DFT results

crystal, space group, system, theory, remark, result
hexagonal La2O3, -, "Pd at an interstitial site, in the lowest form on its migration path", HSE06 hybrid DFT, a rival form or path lies close; not checked against measurements, relaxation volume in charge state 0 26.2 Å^3
4H-SiC, P63mc, "N on C's site next to S on C's site, in its lowest form at each charge", r2SCAN meta-GGA, the pair may not be bound; not checked against measurements, "relaxation volume in charge state +2 with the Fermi level at the valence band maximum 8.0 Å^3; relaxation volume in charge state +2 with the Fermi level at the conduction band minimum 8.7 Å^3; ∂E^f/∂ε_biax, (001) plane, tensile ε > 0, q = +2, E_F = VBM -279 meV/%; lowest slope of formation energy vs. tensile strain among defect orientations, uniaxial stress along [100], charge +2, Fermi level at the valence band maximum -123 meV/%; formation energy change per unit tensile strain under [100] uniaxial stress, highest value over orientations, q = +2, E_F at the valence band maximum -104 meV/%"
cubic Y2O3, No. 206, "defect pair of N at the O position and the O vacancy, in the lowest form on its migration path", DFT (PBEsol), a rival form or path lies close; not checked against measurements, relaxation volume in charge state -1 with the Fermi level at the valence band maximum 4.9 Å^3; relaxation volume in charge state -1 with the Fermi level at the conduction band minimum 0.8 Å^3
cubic Sc2O3, -, "defect pair of Al at the Sc position and Zr at the Sc position, in its lowest form at each charge", HSE06 hybrid DFT, not checked against measurements, relaxation volume in charge state 0 -5.2 Å^3
diamond cubic Si, -, "defect pair of substitutional Pt and Na at an interstitial site, in its lowest form at each charge", r2SCAN meta-GGA, the spin is unsure, "relaxation volume in charge state +1 with the Fermi level at the valence band maximum 13.2 Å^3; relaxation volume in charge state +1 with the Fermi level at the conduction band minimum 10.4 Å^3; biaxial strain coefficient of the defect formation energy ((001) plane, tensile positive), lowest value over all orientations, charge state +1, Fermi energy at the valence-band edge -175 meV/%; max. slope of formation energy vs. (001) biaxial tensile strain across orientational variants of the defect, q = +1, E_F = VBM 24 meV/%; lowest slope of formation energy vs. tensile strain among defect orientations, uniaxial stress along [110], charge +1, Fermi level at the valence band maximum -118 meV/%; formation energy change per unit tensile strain under [110] uniaxial stress, highest value over orientations, q = +1, E_F at the valence band maximum 11 meV/%"
monoclinic ZrO2, -, "defect pair of Nb at the Zr position and Sr at the Zr position, in its lowest form at each charge", HSE06 hybrid DFT, not checked against measurements, relaxation volume in charge state -2 with the Fermi level at the valence band maximum 10.2 Å^3; relaxation volume in charge state -2 with the Fermi level at the conduction band minimum 11.3 Å^3
alpha-Al2O3, No. 167, "defect pair of Ge at the Al position and the Al vacancy, in its lowest form at each charge", HSE06 hybrid DFT, not checked against measurements, "relaxation volume in charge state -2 with the Fermi level at the valence band maximum 5.1 Å^3; relaxation volume in charge state -2 with the Fermi level at the conduction band minimum -11.3 Å^3; ∂E^f/∂ε_biax, (001) plane, tensile ε > 0, q = -2, E_F = VBM -223 meV/%; dE^f/dε under [100] uniaxial tension, charge state -2, E_F = E_V -78 meV/%"
m-HfO2, -, "defect pair of Nb at the Hf position and H at an interstitial site, in its lowest form at each charge", DD-r²SCAN, not checked against measurements, relaxation volume in charge state -1 with the Fermi level at the valence band maximum 2.4 Å^3; relaxation volume in charge state -1 with the Fermi level at the conduction band minimum 1.1 Å^3
rock-salt TaC, Fm-3m, Pt on Ta's site, DFT (PBEsol), not checked against measurements, "relaxation volume 0.8 Å^3; formation energy sensitivity to equibiaxial tensile strain in the (001) plane, ∂E_form/∂ε -30 meV/%; strain derivative of the defect formation energy under uniaxial tension along [100] -13 meV/%"
anatase TiO2, I41/amd, "interstitial Cu, in the lowest form on its migration path", r2SCAN meta-GGA, not checked against measurements, relaxation volume in charge state +1 with the Fermi level at the valence band maximum 7.0 Å^3; relaxation volume in charge state +1 with the Fermi level at the conduction band minimum 6.4 Å^3
c-BN, -, "defect pair of Be at the B position and C at the N position, in its lowest form at each charge", DD-r²SCAN, not checked against measurements, "relaxation volume in charge state -1 with the Fermi level at the valence band maximum 4.8 Å^3; relaxation volume in charge state -1 with the Fermi level at the conduction band minimum 4.2 Å^3; ∂E^f/∂ε_biax, (001) plane, tensile ε > 0, q = -1, E_F = VBM -194 meV/%; lowest slope of formation energy vs. tensile strain among defect orientations, uniaxial stress along [110], charge -1, Fermi level at the valence band maximum -120 meV/%; formation energy change per unit tensile strain under [110] uniaxial stress, highest value over orientations, q = -1, E_F at the valence band maximum -76 meV/%"
zircon-type ZrSiO4, -, "defect pair of Al at the Si position and P at the Si position, in its lowest form at each charge", HSEsol, not checked against measurements, relaxation volume in charge state +1 with the Fermi level at the valence band maximum 3.3 Å^3; relaxation volume in charge state +1 with the Fermi level at the conduction band minimum 7.3 Å^3
2H-AlN, -, "defect pair of C at the N position and Ca at the Al position, in its lowest form at each charge", r2SCAN meta-GGA, the pair may not be bound; not checked against measurements, "relaxation volume in charge state -2 with the Fermi level at the valence band maximum 16.9 Å^3; relaxation volume in charge state -2 with the Fermi level at the conduction band minimum 3.4 Å^3; ∂E^f/∂ε_biax, (001) plane, tensile ε > 0, q = -2, E_F = VBM -679 meV/%; dE^f/dε under [100] uniaxial tension, charge state -2, E_F = E_V -242 meV/%"
RhSi, No. 62, "I at an interstitial site, another low site, I takes a site of Si and pushes that atom out, I next to 6 Rh and 3 Si, host Si displaced off the lattice sites, 0.10 Å from the nearest ideal Si site", r2SCAN meta-GGA, "rough, from a coarse k-mesh", relaxation volume 28.4 Å^3
α-quartz SiO2, P3221, "Ge on Si's site next to interstitial H, in its lowest form at each charge", r2SCAN meta-GGA, not checked against measurements, "relaxation volume in charge state -1 with the Fermi level at the valence band maximum 36.3 Å^3; relaxation volume in charge state -1 with the Fermi level at the conduction band minimum 21.4 Å^3; ∂E^f/∂ε_biax, (001) plane, tensile ε > 0, q = -1, E_F = VBM -181 meV/%; lowest slope of formation energy vs. tensile strain among defect orientations, uniaxial stress along [100], charge -1, Fermi level at the valence band maximum -99 meV/%; formation energy change per unit tensile strain under [100] uniaxial stress, highest value over orientations, q = -1, E_F at the valence band maximum -35 meV/%"
NiSi, Pnma, "Br trapped at a vacancy of Ni, Br next to 5 Ni and 3 Si, one Si atom moved from its own site to a site of Ni", r2SCAN meta-GGA, "rough, from a coarse k-mesh", relaxation volume 16.2 Å^3
cubic GaAs, -, "defect pair of Cu at the Ga position and N at the As position, in its lowest form at each charge", r2SCAN meta-GGA, -, "relaxation volume in charge state -1 with the Fermi level at the valence band maximum -34.2 Å^3; relaxation volume in charge state -1 with the Fermi level at the conduction band minimum -51.9 Å^3; biaxial strain coefficient of the defect formation energy ((001) plane, tensile positive), lowest value over all orientations, charge state -1, Fermi energy at the valence-band edge 164 meV/%; max. slope of formation energy vs. (001) biaxial tensile strain across orientational variants of the defect, q = -1, E_F = VBM 203 meV/%; lowest slope of formation energy vs. tensile strain among defect orientations, uniaxial stress along [110], charge -1, Fermi level at the valence band maximum 63 meV/%; formation energy change per unit tensile strain under [110] uniaxial stress, highest value over orientations, q = -1, E_F at the valence band maximum 136 meV/%"
Ta2N, P-31m, "interstitial He, another low site, He next to 4 Ta and 3 N, 1.44 Å from the nearest ideal Ta site", r2SCAN meta-GGA, "rough, from a coarse k-mesh", relaxation volume 5.8 Å^3
Si2N2O, No. 36, "defect pair of F at the O position and a N-on-O antisite, in its lowest form at each charge", r2SCAN meta-GGA, not checked against measurements, relaxation volume in charge state +1 with the Fermi level at the valence band maximum 1.9 Å^3; relaxation volume in charge state +1 with the Fermi level at the conduction band minimum 12.6 Å^3
NbB2, No. 191, "Cl bound to the Nb vacancy, Cl next to 10 B and 2 Nb", r2SCAN meta-GGA, "the real crystal is probably full of vacancies, unlike this ideal one; rough, from a coarse k-mesh", relaxation volume 5.8 Å^3
Ru2Al3, I4/mmm, "Br trapped at a vacancy of Ru, Br next to 4 Ru and 5 Al, one Al atom moved from its own site to a site of Ru", r2SCAN meta-GGA, "rough, from a coarse k-mesh", relaxation volume 9.4 Å^3
3C-GaP, -, "defect pair of N at the P position and Si at the Ga position, in its lowest form at each charge", HSE06 hybrid DFT, not checked against measurements, "relaxation volume in charge state -1 with the Fermi level at the valence band maximum -19.9 Å^3; relaxation volume in charge state -1 with the Fermi level at the conduction band minimum -16.7 Å^3; biaxial strain coefficient of the defect formation energy ((001) plane, tensile positive), lowest value over all orientations, charge state -1, Fermi energy at the valence-band edge 94 meV/%; max. slope of formation energy vs. (001) biaxial tensile strain across orientational variants of the defect, q = -1, E_F = VBM 186 meV/%; lowest slope of formation energy vs. tensile strain among defect orientations, uniaxial stress along [110], charge -1, Fermi level at the valence band maximum -35 meV/%; formation energy change per unit tensile strain under [110] uniaxial stress, highest value over orientations, q = -1, E_F at the valence band maximum 127 meV/%"
W, Im-3m, "vanadium (V, which isn't a vacancy) on W's site next to a vacancy of W, in the lowest form on its migration path", DFT (PBEsol), a rival form or path lies close; this method missed its lab check, relaxation volume -8.0 Å^3
AlTi2N, No. 194, "interstitial B (B_i) diffusion, at the highest saddle for diffusion within the (001) plane, B next to 3 Al and 2 Ti", r2SCAN meta-GGA, "rough, from a coarse k-mesh", relaxation volume 4.8 Å^3
Ti5Si3, No. 193, "interstitial N (N_i) diffusion, at the highest saddle for diffusion in three dimensions, N next to 2 Si and 3 Ti", r2SCAN meta-GGA, "rough, from a coarse k-mesh", relaxation volume 5.4 Å^3
alpha-Ge, -, "defect pair of substitutional Al and F at an interstitial site, in its lowest form at each charge", DD-r²SCAN, -, "relaxation volume in charge state 0 18.0 Å^3; dE_f/dε for biaxial strain in the (001) plane, tension positive, q = 0 -108 meV/%; strain derivative of the defect formation energy for uniaxial stress along [110] (tensile strain positive), charge state 0, minimum over defect orientations -82 meV/%; dE_f/dε for uniaxial stress ∥ [110] (ε > 0 in tension, q = 0, max. over orientations) -24 meV/%"
CuAu-I ordered InGaAs2, P-4m2, "Mo on Ga's site, an ordered alloy, in its lowest form at each charge", DD-r²SCAN, not checked against measurements, "relaxation volume in charge state +1 with the Fermi level at the valence band maximum 4.9 Å^3; relaxation volume in charge state +1 with the Fermi level at the conduction band minimum 20.9 Å^3; ∂E^f/∂ε_biax, (001) plane, tensile ε > 0, q = +1, E_F = VBM -63 meV/%; strain derivative of the defect formation energy, dE_f/dε, for uniaxial tensile stress along [100] (tetragonal cell axes), q = +1, E_F at the VBM -31 meV/%"
IrSi, No. 62, "interstitial S (S_i) diffusion, on the way S takes a site of Si and pushes that atom out, at the highest saddle for diffusion in three dimensions, S next to 2 Si and 3 Ir", r2SCAN meta-GGA, "rough, from a coarse k-mesh", relaxation volume 19.6 Å^3
TiAl2, No. 65, "defect pair of C at an interstitial site and the Al vacancy, vacancy on the 4j Al site, with the a axis shorter than b", r2SCAN meta-GGA, -, relaxation volume V_rel calculated with a supercell of 216 lattice sites 2.5 Å^3; distance from the point-defect atom to the closest aluminum atom 1.98 angstrom; offset of the C atom from the centre of the vacant lattice site 2.01 angstrom; Bader charge of the C defect atom -2.50 e
zinc-blende ZnTe, -, "O at an interstitial site, in the lowest form on its migration path", r2SCAN meta-GGA, not checked against measurements, relaxation volume in charge state 0 13.5 Å^3
ZrHfO4, No. 7, "defect pair of Sc at the Hf position and the O vacancy, an ordered alloy, in its lowest form at each charge", HSE06 hybrid DFT, not checked against measurements, relaxation volume in charge state 0 -0.6 Å^3
HfSiO4, I41/amd, "Al on Si's site next to Al on Si's site, in its lowest form at each charge", DD-r²SCAN, the pair may not be bound; not checked against measurements, "relaxation volume in charge state -2 with the Fermi level at the valence band maximum 10.6 Å^3; relaxation volume in charge state -2 with the Fermi level at the conduction band minimum 2.8 Å^3; ∂E^f/∂ε_biax, (001) plane, tensile ε > 0, q = -2, E_F = VBM -86 meV/%; lowest slope of formation energy vs. tensile strain among defect orientations, uniaxial stress along [100], charge -2, Fermi level at the valence band maximum -41 meV/%; formation energy change per unit tensile strain under [100] uniaxial stress, highest value over orientations, q = -2, E_F at the valence band maximum -40 meV/%"